Calculated properties

Ga<sub>2</sub>Al<sub>3</sub>O<sub>8</sub> (C2/m) (-1.5% uniaxial strain parallel to [100]) was studied in r2SCAN, where its mean atomic volume equals 9.7 Å^3/atom.
FePt<sub>3</sub>Ni<sub>4</sub> (Immm) was studied in PBEsol, where its ΔE<sub>f</sub> equals -0.12 eV atom⁻¹.
Within LAK, PdNi (Cmcm) (non-spin-polarized) is found to have an electronic DOS in a window of about ±0.4 eV centered on the Fermi energy of 2.095 states/eV per atom.
Within GW (G0W0 from HSE06), Ca<sub>2</sub>Ga<sub>2</sub>O<sub>5</sub> (Ima2) (ε<sub>biax</sub> = -2% in the (001) plane) is found to have a calculated band gap of 5.18 eV.